Computed values

We ran PBEsol on HSE06 geometries on a complex of a B vacancy and a H interstitial defect (V$_{\mathrm{B}}$–H$_{\mathrm{i}}$) in c-BN (charge 0, spin 1, about C3v symmetry, nucleus: B with 4 N at 1.51 to 1.58 Å, 1.51 Å from the atom with the most spin, mean of 3 alike) and found that its ¹¹B Fermi contact term A$_{iso}$ is -5.85 MHz, its b(¹¹B) (A∥ = a + 2b) is 0.92 MHz, its ¹¹B quadrupolar coupling constant C$_Q$ is -0.46 MHz and its local spin population from Voronoi analysis is -0.002 electrons.